First-principles data

Task: estimate the r2SCAN+rVV10 with HSE06 band edges result for the tetragonal HfO₂ (001)/monoclinic ScNbO₄ (010) heterointerface.
Answer: E_v(film) - E_v(substrate) 0.131 eV and E_c(film) - E_c(substrate) 1.30 eV